{"compound": "Hg3Ge3Si5O17", "space_group": "P1", "method": "r2SCAN with independent particles and HSE06's gap, where absorption reaches 1 per μm", "remark": "by direct transitions alone, 0.65 eV above the indirect gap", "photon energy at which absorption reaches 1 per μm [eV]": 2.77}
{"compound": "GaCuLi", "space_group": "P6_3/mmc, No. 194", "system": "wavelength: 250, thickness: 10", "method": "PBEsol", "least plasma energy over polarisations [eV]": 7.19, "ratio of the second-greatest to the greatest of the three principal plasma energies": 0.91, "reflectance at 250 nm [%]": 64, "plasmonic quality −ε1/ε2 at 250 nm": 1.21, "lightness L*": 87, "redness a*": 10}
{"compound": "LaCCl", "space_group": "C2/m, No. 12", "method": "r2SCAN", "density [g/cm³]": 4.26, "energy above competing phases [meV/atom]": 21, "cohesive energy [eV/atom]": 5.80, "states at Fermi level [per eV per atom]": 0.36}
{"compound": "K3BP2", "space_group": "C2/c, No. 15", "method": "HSE06", "calculated band gap [eV]": 2.41}
{"compound": "SnSeS", "space_group": "P2_1/m, No. 11", "system": "temperature: 600, doping: 20", "method": "a constant relaxation time in r2SCAN with spin-orbit coupling", "Seebeck coefficient with 10²⁰ electrons per cm³ at 600 K from the bands alone [μV/K]": -244, "Seebeck coefficient with 10²⁰ holes per cm³ at 600 K from the bands alone [μV/K]": 207}
{"compound": "CaPoI", "space_group": "P4/nmm", "method": "r2SCAN+rVV10", "width of the clear window above the lowest plasmon [eV]": 0.18, "width of the hyperbolic range of photon energy [eV]": 2.06, "chroma C*": 51, "lightness L*": 75, "redness a*": 6, "yellowness b*": 51}
{"compound": "BaGe2F", "space_group": "P4/nmm, No. 129", "method": "r2SCAN+rVV10, from the optical spectrum", "plasma energy of the free electrons [eV]": 4.96}
{"compound": "TlTaBr8", "space_group": "P-1", "method": "HSE06", "calculated band gap [eV]": 2.54}
{"compound": "InSrLi", "space_group": "Pnma, No. 62", "system": "wavelength: 300, thickness: 10", "method": "PBE, for the best-conducting or the mean polarisation", "energy of the lowest plasmon for the best-conducting or the mean polarisation [eV]": 9.69}
{"compound": "Cd2P2Se6", "space_group": "R-3, No. 148", "method": "vdW-DF3-opt2", "volume [Å³ per atom]": 24.4}
{"compound": "Cd2Bi2S3I4", "space_group": "P-3m1, No. 164", "method": "r2SCAN+D4", "formation energy [eV per atom]": -0.57}
{"compound": "AuMn2NaP2", "space_group": "I4mm, No. 107", "method": "r2SCAN+rVV10", "calculated band gap [eV]": 0.29}
{"compound": "Ba2CsGeS4Cl", "space_group": "P2_1/c, No. 14", "method": "r2SCAN+rVV10", "volume [Å³ per atom]": 29.0}
{"compound": "GaTlCl4", "space_group": "I4_1/a, No. 88", "method": "r2SCAN", "net magnetic moment [μB per atom]": 0.00}
{"compound": "AgLaH3", "space_group": "Pm-3m, No. 221", "method": "r2SCAN", "largest atomic moment [μB]": 0.24, "magnetisation [T]": 0.13, "size of the spin polarisation at Fermi level [%]": 23, "lead of parallel spins over the best other order [meV per magnetic atom]": 29}
{"compound": "ScKBr2F2", "space_group": "P4/mmm, No. 123", "system": "temperature: 300", "method": "Boltzmann equation in PET-MAD, on a structure that the potential relaxed and DFT didn't", "share of the lattice thermal conductivity that is tunnelling between modes at 300 K by the Boltzmann equation in a learned potential [%]": 7, "share of the heat-carrying phonons' scattering that is by four-phonon collisions at 300 K by the Boltzmann equation in a learned potential [%]": 16, "free path beyond which half of the heat is carried at 300 K by the Boltzmann equation in a learned potential [nm]": 4.8}